Calculated properties

Ti3Ni3GeSi2 (Imm2), on the lattice of Ti3Pt3GeSi2 | DFT (PBEsol) | median energy of the optical transitions: 2.160 eV
CaSnO3 (R-3) | r2SCAN meta-GGA | median energy of the optical transitions: 9.596 eV
tin telluride (P63/mmc), initialized in the wurtzite phase | DFT (PBEsol) | median energy of the optical transitions: 1.427 eV | energy relative to the NiAs type structure: 117.3 meV/atom
K2NaYCl6 (R-3), +3% biaxial strain in the (0001) plane, other dimensions held | DFT (PBEsol) | median energy of the optical transitions: 9.127 eV | energy relative to the unstrained cell: 4.846 meV/atom | mean in-plane stress, positive in tension: 1.268 GPa
copper aluminum disulfide (Fdd2) | r2SCAN meta-GGA | median energy of the optical transitions: 6.863 eV
AgBGeO4 (I-4) | r2SCAN meta-GGA | median energy of the optical transitions: 10.78 eV
CsNbN2 (Fd-3m) | DFT-LDA | median energy of the optical transitions: 3.473 eV
BaMg3Ge8O20 (Pm) | SG4 | median energy of the optical transitions: 9.804 eV
Na2CdBr4 (Cmmm), -1.5% strain applied along the [001] axis | DFT (PBEsol) | median energy of the optical transitions: 7.797 eV | energy relative to the unstrained cell: 0.768 meV/atom | uniaxial stress, positive in tension: -0.488 GPa
HgBrI (Cmc21), at p = 4 GPa | DFT-LDA | median energy of the optical transitions: 4.491 eV
ordered Al0.25In0.5Ga0.25N (I-4) | DFT (PBEsol) | median energy of the optical transitions: 5.902 eV
ordered Sr2Ta0.5Nb0.5NO3 (Amm2) | r2SCAN meta-GGA | median energy of the optical transitions: 6.715 eV
ZnCN2 (R-3m) | TM | median energy of the optical transitions: 6.818 eV
CdHg3Zn3S7 (R3m) | DFT (PBEsol) | median energy of the optical transitions: 4.506 eV
ordered Sc0.25Al0.75N (P-43m) | HSE06 hybrid DFT | median energy of the optical transitions: 8.879 eV | energy relative to the Amm2 order: -8.544 meV/atom
potassium hexabromotitanate (I4/m) | r2SCAN meta-GGA | median energy of the optical transitions: 5.630 eV